As₃I₃Te₂W₄ (Pm); r2SCAN+rVV10; electronic DOS in a window of about ±0.4 eV centered on the Fermi energy 0.436 states/eV per atom
AuAg9In2 (Cmmm), at 12 GPa; revTPSS; electronic DOS in a window of about ±0.4 eV centered on the Fermi energy 0.281 states/eV per atom
HfN₃W₂ (P3̄m1); PBEsol; electronic DOS in a window of about ±0.4 eV centered on the Fermi energy 0.541 states/eV per atom
La5Sn3 (P63/mcm); LAK; electronic DOS in a window of about ±0.4 eV centered on the Fermi energy 0.936 states/eV per atom
C₅Hf₂Ti₄ (R3̄m); AM05; electronic DOS in a window of about ±0.4 eV centered on the Fermi energy 0.462 states/eV per atom
Al₂Cu₇Ga₂ (P6̄m2), +1% uniaxial strain along [1-100]; PBE; electronic DOS in a window of about ±0.4 eV centered on the Fermi energy 0.225 states/eV per atom; strain energy 0.671 meV/atom; uniaxial stress (+ tensile, − compressive) 1.548 GPa
spinel Cr₂CuSe₄, -0.8% uniaxial strain along [001]; PBEsol; electronic DOS in a window of about ±0.4 eV centered on the Fermi energy 0.344 states/eV per atom; spin polarization near E_F 67.05 %; max. atomic spin moment m_s 2.755 Bohr magnetons; strain energy 0.328 meV/atom; uniaxial stress (+ tensile, − compressive) -0.639 GPa [measured: unstrained Cr2CuSe4 (spinel, Fd-3m): ordered moment 2.8079 μB (for Cr, 4.2 K, B site)]
BiIn₂Sb (P4mm), +1.5% biaxial strain in the (001) plane; r2SCAN (remark: doubtful); electronic DOS in a window of about ±0.4 eV centered on the Fermi energy 0.292 states/eV per atom
C₂Hf₃N (C2/m); revTPSS; electronic DOS in a window of about ±0.4 eV centered on the Fermi energy 0.189 states/eV per atom
VNbSe4 (P21/c), spins alternating (001) planes; PBEsol; electronic DOS in a window of about ±0.4 eV centered on the Fermi energy 0.727 states/eV per atom; max. atomic spin moment m_s 0.816 Bohr magnetons; energy relative to the solution obtained from ferromagnetic initial spins 53.01 meV per V atom
Mo₂NbO₈Ti (Immm), on the lattice of TiV2NbO8; optB88-vdW; electronic DOS in a window of about ±0.4 eV centered on the Fermi energy 0.463 states/eV per atom
Mo₃ReS₅Se₃ (P3m1), +2.4% uniaxial strain along [11-20], other dimensions held; GFN1-xTB (tight binding) (remark: doubtful: it relaxed to a cell whose proportions differ from the given one's by over 8%); electronic DOS in a window of about ±0.4 eV centered on the Fermi energy 0.284 states/eV per atom; strain energy 3.900 meV/atom; uniaxial stress (+ tensile, − compressive) 2.834 GPa
Mn3GaN (Pm-3m), spins ferromagnetic; LDA; electronic DOS in a window of about ±0.4 eV centered on the Fermi energy 0.792 states/eV per atom; spin polarization near E_F -15.06 %; max. atomic spin moment m_s 1.101 Bohr magnetons [measured: Mn3GaN (cubic, Pm-3m): ordered moment 2.34 μB (for Mn, 4.2 K)]
NbO₈V₃ (Cmmm); PBEsol; electronic DOS in a window of about ±0.4 eV centered on the Fermi energy 0.444 states/eV per atom; spin polarization near E_F 80.70 %; max. atomic spin moment m_s 1.024 Bohr magnetons
HfIrO₈Ru₂ (Pmmm), +4.5% biaxial strain in the (100) plane, other dimensions held; r2SCAN; electronic DOS in a window of about ±0.4 eV centered on the Fermi energy 0.617 states/eV per atom
FePt2Ni9 (P4/mmm), +2% uniaxial strain along [001], other dimensions held; PBE; electronic DOS in a window of about ±0.4 eV centered on the Fermi energy 1.297 states/eV per atom; spin polarization near E_F -56.19 %; max. atomic spin moment m_s 2.932 Bohr magnetons; strain energy 3.540 meV/atom; uniaxial stress (+ tensile, − compressive) 5.141 GPa
CGe₃Nb₂Si₂ (Cmm2); r2SCAN+rVV10; electronic DOS in a window of about ±0.4 eV centered on the Fermi energy 0.375 states/eV per atom
HfNbO₈V₂ (C2/m), on the lattice of HfNbIr2O8; PBE (remark: doubtful); electronic DOS in a window of about ±0.4 eV centered on the Fermi energy 0.494 states/eV per atom; spin polarization near E_F 99.12 %
Hf₃PbSe₈ (Cmmm), -0.75% uniaxial strain along [010]; RPBE; electronic DOS in a window of about ±0.4 eV centered on the Fermi energy 0.426 states/eV per atom
Nb3AsP2 (Cm), Cm order with 42% unlike pairs; r2SCAN; electronic DOS in a window of about ±0.4 eV centered on the Fermi energy 0.253 states/eV per atom
C₃Ge₃Si₅Sn (P3m1); WC; electronic DOS in a window of about ±0.4 eV centered on the Fermi energy 0.131 states/eV per atom
C14 Laves phase Fe₂Nb; TPSS; electronic DOS in a window of about ±0.4 eV centered on the Fermi energy 1.279 states/eV per atom; spin polarization near E_F -4.24 %; max. atomic spin moment m_s 1.293 Bohr magnetons
Pt₃SSe₇W (P3m1); LDA; electronic DOS in a window of about ±0.4 eV centered on the Fermi energy 0.341 states/eV per atom
C₅Ge₃Si₈ (Cm), +2.4% uniaxial strain along [001]; PW91; electronic DOS in a window of about ±0.4 eV centered on the Fermi energy 0.129 states/eV per atom